Computed values

DFT-r2SCAN gives Ge5SiN8 [R-3m] (-2.4% uniaxial strain parallel to [1-100]) a lattice parameter along the a axis of 5.668 angstrom, a lattice parameter c of 14.12 angstrom, a density ρ of 6.285 g/cc, an average nearest-neighbour interatomic distance of 1.895 angstrom, a d_min(Ge–first shell) of 1.869 angstrom and a longest Ge–neighbour distance in the first coordination sphere of 1.993 angstrom. DFT-PBEsol predicts that HfV4C3 [P63/mmc] (-1% uniaxial strain along [0001]) has an atomic volume of 10.9 Å^3/atom. PBE+D3 gives B2PN [P-4m2] a lowest optical phonon frequency at Γ (imaginary shown as negative) of 417.1 cm⁻¹. DFT-PBEsol gives YGa2AlP4 [Pm] a formation energy per atom of -0.50 eV per atom. DFT-PBEsol predicts that LaYTi2O6 [Fm-3m] has a formation energy per atom of -3.20 eV per atom. PET-OMAD-S (machine-learned potential) predicts that ScGaN2 [P3m1] ((11-20)-plane biaxial strain: +2%) has an atomic volume of 13.1 Å^3/atom. DFT-PBEsol gives AlGa2P2As [I-4m2] a reciprocal of the direction-averaged inverse hole effective mass of 0.212 m_0, a shear modulus (VRH average) of 47.21 GPa, an E_Hill of 118.4 GPa, a C11 of 152.7 GPa and a C12 of 30.30 GPa. DFT-PBE predicts that Zr18Co5Sn4 [Pm] has a lattice parameter along the a axis of 7.966 angstrom, a b-axis length of 3.394 angstrom, a lattice parameter c of 21.03 angstrom and a β angle of the conventional unit cell of 100.9 °. rev-vdW-DF2 gives MgSnO3 [R3m] ((0001)-plane biaxial strain: -1%) a lowest optical phonon frequency at Γ (imaginary shown as negative) of 31.38 cm⁻¹. DFT-PBE predicts that Fe5CoSe6 [P-3m1] has a density of states N(E) averaged over approximately E_F ± 0.4 eV of 1.097 states/eV per atom, a degree of spin polarisation around E_F of -43.32 % and a highest spin magnetic moment among all atomic sites of 2.384 μ_B. DFT-r2SCAN predicts that GaSb11 [Cm] (remark: doubtful) has a density of states N(E) averaged over approximately E_F ± 0.4 eV of 0.321 states/eV per atom. WC gives a two-dimensional crystal of PbSnO2 (both in-plane lattice constants changed by +0.8%) a reciprocal of the direction-averaged inverse hole effective mass of 2.761 m_0, an E(ε) − E(0) of 0.943 meV atom⁻¹ and an average in-plane stress σ_2D (+ tensile, − compressive) of 0.477 N/m. DFT-PBEsol gives Nb4VC2N3 [Cm] ((001)-plane biaxial strain: -1%) a density of states N(E) averaged over approximately E_F ± 0.2 eV of 0.466 states/eV per atom, an E(ε) − E(0) of 4.194 meV atom⁻¹ and an average in-plane stress (tensile positive) of -6.266 GPa. DFT-PBEsol predicts that a two-dimensional crystal of WSSe (both in-plane lattice constants changed by +3.2%) (remark: doubtful) has an electron affinity χ of 4.01 eV. PET-OMat-S (machine-learned potential) predicts that PdCuP [P-62m] has an atomic volume of 13.7 Å^3/atom. DFT-PBE gives a two-dimensional crystal of SbNbC2 (+2.4% in-plane uniaxial strain perpendicular to the shortest lattice vector, other dimensions fixed) (remark: doubtful) an E_vac − E_VBM of 5.80 eV. DFT-PBEsol predicts that AlSbP2Br2 [P2/m] has a lattice parameter along the a axis of 4.702 angstrom, a b-axis length of 3.877 angstrom, a lattice parameter c of 7.780 angstrom, a density ρ of 4.392 g/cc, an average nearest-neighbour interatomic distance of 2.463 angstrom and a β angle of the conventional unit cell of 99.00 °. MACE-MPA-0 (machine-learned potential) gives FeCo3 [Cmmm] ((001)-plane biaxial strain: +2.4%, cell clamped out of plane) an E(ε) − E(0) of 13.96 meV atom⁻¹ and an average in-plane stress (tensile positive) of 7.950 GPa. PET-OMAD-S (machine-learned potential) predicts that Ta2Nb2V3N7 [C2/m] has a formation energy per atom of -1.17 eV per atom. DFT-PBE predicts that a two-dimensional crystal of Bi3SbTe6 (both in-plane lattice constants changed by +3%) has a theoretical band gap of 0.62 eV. DFT-PBEsol gives GeSi2N4 [Pm] (+1.5% uniaxial strain parallel to [100]) a theoretical band gap of 3.62 eV. DFT-PBEsol predicts that Ta3CN2 [P-6m2] has a density ρ of 14.78 g/cc, an average nearest-neighbour interatomic distance of 2.226 angstrom, a lattice parameter along the a axis of 2.952 angstrom and a lattice parameter c of 17.36 angstrom. DFT-r2SCAN gives Sc2Ru3Ni3C2 [P-4m2] ((001)-plane biaxial strain: +1%) a density of states N(E) averaged over approximately E_F ± 0.2 eV of 0.613 states/eV per atom, an E(ε) − E(0) of 3.000 meV atom⁻¹ and an average in-plane stress (tensile positive) of 3.839 GPa. BLYP gives HfZrO4 [Pmmn] (+2% uniaxial strain parallel to [010]) an atomic volume of 11.9 Å^3/atom.